DFT results

Crystal; Symmetry; System; Method; net Bader charge of the Ca atom in the transition state [e]; Ca magnetic moment at the saddle point [Bohr magnetons]; Transition-state relaxation volume [Å³]; Shortest Ca-Co interatomic distance at the saddle point [Å]; Shortest Ca-Si interatomic distance at the saddle point [Å]
CoSi₂; Fm3̄m, no. 225; Ca diffusion by exchange with a vacancy, occupying the Si lattice site, associated with a missing Si atom; r2SCAN meta-GGA; 1.27; 0; 9.2; 2.55; 2.67